Simulation summary

formula  system  theory  remark  electron-impact TICS at 70 eV [Å²]  electron-impact TICS at 100 eV [Å²]  electron-impact TICS at 200 eV [Å²]  electron-impact TICS at 500 eV [Å²]  electron-impact TICS at 1000 eV [Å²]
gaseous HfPhCl3  name: trichloro(phenyl)hafnium  binary-encounter-Bethe (BEB) theory on Hartree-Fock orbitals with an ωB97M-V threshold  not checked against measurements; Hartree-Fock's electronic state may differ from DFT's  24.5  23.7  18.7  10.9  6.59
gaseous GaMe2(iPr)  name: isopropyldimethylgallium  binary-encounter-Bethe (BEB) theory on Hartree-Fock orbitals with an ωB97M-V threshold  not checked against measurements  17.4  16.9  13.4  8.01  4.93
gaseous SiClBr2  name: dibromochlorosilyl radical  binary-encounter-Bethe (BEB) theory on Hartree-Fock orbitals with an ωB97M-V threshold  not checked against measurements  13.4  12.6  9.50  5.33  3.17
gaseous AlCl(OEt)  name: chloro(ethoxo)aluminium  binary-encounter-Bethe (BEB) theory on Hartree-Fock orbitals with an ωB97M-V threshold  not checked against measurements  12.6  12.2  9.61  5.61  3.39
gaseous Si(iPr)F2  name: difluoro(isopropyl)silicon  binary-encounter-Bethe (BEB) theory on Hartree-Fock orbitals with an ωB97M-V threshold  not checked against measurements  11.9  11.9  9.86  6.00  3.69
gaseous LuMe3  name: trimethyllutetium  binary-encounter-Bethe (BEB) theory on Hartree-Fock orbitals with an ωB97M-V threshold  not checked against measurements; Hartree-Fock's electronic state may differ from DFT's  14.2  13.7  11.0  6.76  4.30
gaseous RhCl(PF3)  name: chloro(trifluorophosphine)rhodium  binary-encounter-Bethe (BEB) theory on Hartree-Fock orbitals with an ωB97M-V threshold  not checked against measurements; Hartree-Fock's electronic state may differ from DFT's; a ground state's spin is unsure  12.6  12.8  10.9  6.86  4.28
gaseous BBr2I  name: dibromoiodoborane  binary-encounter-Bethe (BEB) theory on Hartree-Fock orbitals with an ωB97M-V threshold  not checked against measurements  14.1  13.1  9.74  5.42  3.21
gaseous InHEt2  name: diethylhydridoindium  binary-encounter-Bethe (BEB) theory on Hartree-Fock orbitals with an ωB97M-V threshold  not checked against measurements  15.9  15.5  12.3  7.34  4.49
gaseous BiF2  name: bismuth difluoride  binary-encounter-Bethe (BEB) theory on Hartree-Fock orbitals with an ωB97M-V threshold  not checked against measurements  5.55  5.63  4.80  3.01  1.88
gaseous GeMeEt  name: ethyl(methyl)germanium  binary-encounter-Bethe (BEB) theory on Hartree-Fock orbitals with an ωB97M-V threshold  not checked against measurements  12.6  11.9  9.10  5.18  3.10
gaseous AlMe3(PMe3)  name: trimethyl(trimethylphosphine)aluminium  binary-encounter-Bethe (BEB) theory on Hartree-Fock orbitals with an ωB97M-V threshold  not checked against measurements  24.8  23.7  18.3  10.5  6.27